The band of the torsion of CH3 bonded to N (mixed with the skeletal bend at Hf bonded to Ge and three N; Hf-N stretch of N bonded to two C and Hf; 5 modes per cell) at the reacting site after the step Ge-H* + Hf(NMe2)4 → Ge-Hf(NMe2)3* + HNMe2 on (111) face of germanium with one hydrogen atom chemisorbed on each outermost atom (in-plane cell area of 1.2 nm²) was studied in rev-vdW-DF2 (remark: not checked against measurements; the product may have lower forms), where its infrared intensity (per cell, field normal to the surface) equals 9.5 km/mol.